First-principles data

| formula | symmetry | method | result |
|---|---|---|---|
| CaLaMnRuO6 | Pc | r2SCAN+U | magnetic moment at the Mn site 3.99 μB; magnetic moment at the Ru site -1.40 μB |
| Sc6CoGa2 | P-62m | r2SCAN meta-GGA | magnetic moment at the Co site 1.00 μB; magnetic moment at the Ga site -0.08 μB |
| Ba$_{2}$MgPtO$_{6}$ | Fm-3m, No. 225 | r2SCAN meta-GGA | magnetic moment at the Pt site 0.57 μB; magnetic moment at the O site 0.19 μB |
| Zr$_{6}$CoAl$_{2}$ | P-62m, No. 189 | r2SCAN meta-GGA | magnetic moment at the Co site 0.11 μB |
| FeIr$_{4}$CuGa$_{2}$ | P4/mmm, No. 123 | r2SCAN meta-GGA | magnetic moment at the Fe site 3.41 μB; magnetic moment at the Ir site 0.27 μB |
| KCuNpCl$_{6}$ | P-31c, No. 163 | r2SCAN+U+rVV10 | magnetic moment at the Np site 2.88 μB |
| Y$_{6}$GaBi$_{2}$ | P-62m, No. 189 | r2SCAN+rVV10 | magnetic moment at the Ga site -0.11 μB |
| Ni$_{8}$RhPt$_{2}$ | C2/m, No. 12 | r2SCAN meta-GGA | magnetic moment at the Rh site 0.90 μB; magnetic moment at the Pt site 0.36 μB |
| AmZnPO | R-3m, No. 166 | r2SCAN meta-GGA | magnetic moment at the Am site 5.47 μB; magnetic moment at the P site -0.07 μB; magnetic moment at the O site -0.07 μB |
| Fe$_{7}$Co | Immm, No. 71 | r2SCAN meta-GGA | magnetic moment at the Co site 1.91 μB |
| CoPd$_{6}$Pt | C2/m, No. 12 | r2SCAN meta-GGA | magnetic moment at the Co site 2.36 μB; magnetic moment at the Pt site 0.40 μB |
| Y3Pt | Pnma | r2SCAN meta-GGA | magnetic moment at the Pt site 0.03 μB |
| CeP$_{6}$N$_{12}$H$_{4}$ | Fmm2, No. 42 | r2SCAN meta-GGA | magnetic moment at the Ce site 1.42 μB |
| BiCd2ZrO6 | R3 | r2SCAN meta-GGA | magnetic moment at the Bi site 0.10 μB |
| Sc$_{6}$Sn$_{2}$Sb | P-62m, No. 189 | r2SCAN meta-GGA | magnetic moment at the Sn site -0.05 μB; magnetic moment at the Sb site -0.04 μB |
| K3CeNp2Se6 | C2/m | r2SCAN+rVV10 | magnetic moment at the Ce site 1.04 μB; magnetic moment at the Np site 3.75 μB |